* C14H13N3OS (P-1, no. 2): r2SCAN+rVV10 stiffness matrix element C11 20.5 GPa, stiffness matrix element C12 12.6 GPa, stiffness matrix element C13 8.5 GPa, stiffness matrix element C22 18.1 GPa, stiffness matrix element C23 8.5 GPa, stiffness matrix element C33 23.8 GPa
* Sr2CaN (Immm, no. 71): r2SCAN+rVV10 stiffness matrix element C11 64.0 GPa, stiffness matrix element C12 16.3 GPa, stiffness matrix element C13 5.1 GPa, stiffness matrix element C22 69.7 GPa, stiffness matrix element C23 15.8 GPa, stiffness matrix element C33 33.9 GPa
* CaZnGe2N4 (I-4, no. 82): DFT (r2SCAN) stiffness matrix element C16 -0.2 GPa
* LaVF5 (C2/c, no. 15): r2SCAN+U stiffness matrix element C46 -8.4 GPa
* InAlS2 (C2/m, no. 12): r2SCAN+rVV10 stiffness matrix element C44 9.4 GPa, stiffness matrix element C55 17.5 GPa, stiffness matrix element C66 26.2 GPa, stiffness matrix element C15 3.2 GPa, stiffness matrix element C25 -3.5 GPa, stiffness matrix element C35 0.2 GPa
* LaY3Co (C2/m): DFT (r2SCAN) stiffness matrix element C44 20.4 GPa, stiffness matrix element C55 22.2 GPa, stiffness matrix element C66 24.5 GPa, stiffness matrix element C15 1.5 GPa, stiffness matrix element C25 4.0 GPa, stiffness matrix element C35 2.0 GPa
* La6C2NF3 (C2/m, no. 12): DFT (r2SCAN) stiffness matrix element C44 50.4 GPa, stiffness matrix element C55 50.8 GPa, stiffness matrix element C66 50.5 GPa, stiffness matrix element C15 -13.8 GPa, stiffness matrix element C25 13.4 GPa, stiffness matrix element C35 -0.7 GPa
* Sr2ScInTe5 (Cmc21, no. 36): r2SCAN+rVV10 stiffness matrix element C44 17.0 GPa, stiffness matrix element C55 25.0 GPa, stiffness matrix element C66 17.6 GPa
* NdGaO3 (Pnma, no. 62): DFT (r2SCAN) stiffness matrix element C11 251 GPa, stiffness matrix element C12 127 GPa, stiffness matrix element C13 134 GPa, stiffness matrix element C22 297 GPa, stiffness matrix element C23 150 GPa, stiffness matrix element C33 327 GPa
* MgNiSi2O6 (C2/c): r2SCAN+U stiffness matrix element C44 98.6 GPa, stiffness matrix element C55 75.2 GPa, stiffness matrix element C66 75.5 GPa, stiffness matrix element C15 43.1 GPa, stiffness matrix element C25 29.6 GPa, stiffness matrix element C35 30.8 GPa
* CaCu3Co4O12 (Im-3, no. 204): r2SCAN+U stiffness matrix element C11 380 GPa, stiffness matrix element C12 131 GPa, stiffness matrix element C44 115 GPa
* In2V2O7 (Cm, no. 8): r2SCAN+U stiffness matrix element C11 214 GPa, stiffness matrix element C12 116 GPa, stiffness matrix element C13 82.2 GPa, stiffness matrix element C22 183 GPa, stiffness matrix element C23 113 GPa, stiffness matrix element C33 187 GPa
* La6As3PS2 (C2/m, no. 12): r2SCAN+rVV10 stiffness matrix element C46 -10.3 GPa
* Mg2ScHf3N6 (C2/m, no. 12): DFT (r2SCAN) stiffness matrix element C44 148 GPa, stiffness matrix element C55 175 GPa, stiffness matrix element C66 178 GPa, stiffness matrix element C15 -3.0 GPa, stiffness matrix element C25 10.8 GPa, stiffness matrix element C35 25.5 GPa
* Mg6Ga5Bi (Cmmm): DFT (r2SCAN) stiffness matrix element C11 74.2 GPa, stiffness matrix element C12 36.1 GPa, stiffness matrix element C13 37.3 GPa, stiffness matrix element C22 71.8 GPa, stiffness matrix element C23 38.1 GPa, stiffness matrix element C33 91.3 GPa
* Ag2Al2Se3S (C2, no. 5): DFT (r2SCAN) stiffness matrix element C11 86.5 GPa, stiffness matrix element C12 54.0 GPa, stiffness matrix element C13 42.0 GPa, stiffness matrix element C22 82.7 GPa, stiffness matrix element C23 49.3 GPa, stiffness matrix element C33 67.2 GPa
* BaAgZn3 (Fmm2, no. 42): DFT (r2SCAN) stiffness matrix element C11 54.5 GPa, stiffness matrix element C12 50.1 GPa, stiffness matrix element C13 42.6 GPa, stiffness matrix element C22 52.5 GPa, stiffness matrix element C23 45.3 GPa, stiffness matrix element C33 58.5 GPa
* AgPtF6 (P-1, no. 2): DFT (r2SCAN) stiffness matrix element C24 -8.8 GPa, stiffness matrix element C25 -5.7 GPa, stiffness matrix element C26 -6.8 GPa, stiffness matrix element C34 1.7 GPa, stiffness matrix element C35 -6.4 GPa, stiffness matrix element C36 -2.7 GPa
* CaSn5Te6 (C2/m, no. 12): r2SCAN+rVV10 stiffness matrix element C46 21.4 GPa
* Y3RhIn3Ge2 (P-62m, no. 189): DFT (r2SCAN) stiffness matrix element C11 155 GPa, stiffness matrix element C12 51.7 GPa, stiffness matrix element C13 60.1 GPa, stiffness matrix element C33 158 GPa, stiffness matrix element C44 74.8 GPa
* Sc4IrPt2 (R-3m): DFT (r2SCAN) stiffness matrix element C11 203 GPa, stiffness matrix element C12 91.1 GPa, stiffness matrix element C13 92.2 GPa, stiffness matrix element C33 179 GPa, stiffness matrix element C44 68.2 GPa, stiffness matrix element C14 14.0 GPa
* beta-NaFeO2: r2SCAN+U stiffness matrix element C44 37.1 GPa, stiffness matrix element C55 24.5 GPa, stiffness matrix element C66 36.8 GPa
* AgGa(SeO4)2 (C2/m): DFT (r2SCAN) stiffness matrix element C46 7.9 GPa
* Nb2W2Mo3 (C2/m, no. 12): DFT (r2SCAN) stiffness matrix element C44 93.4 GPa, stiffness matrix element C55 113 GPa, stiffness matrix element C66 92.4 GPa, stiffness matrix element C15 -25.1 GPa, stiffness matrix element C25 0.6 GPa, stiffness matrix element C35 25.2 GPa